DFT results

crystal & space group & system & theory & result & experiment \\
\hline
cesium lithium tin oxide Cs$_{2}$Li$_{2}$SnO$_{4}$ & C2/m, no. 12 & lattice fixed to that of Rb$_{2}$Li$_{2}$SnO$_{4}$ & PBEsol & calculated lowest direct bandgap 3.245 eV & - \\
chalcopyrite As$_{2}$GeZn & - & +1.2% biaxial strain parallel to (001) & HSE06 & calculated lowest direct bandgap 0.845 eV; elastic strain energy 2.230 meV/atom; avg. in-plane stress (+ = tension) 1.284 GPa & unstrained As2GeZn (I-42d): band gap 1.15 eV \\